Simulation summary

FeAu<sub>3</sub> (space group No. 139) by DFT-HSE06 => formation energy per atom -0.07 eV atom⁻¹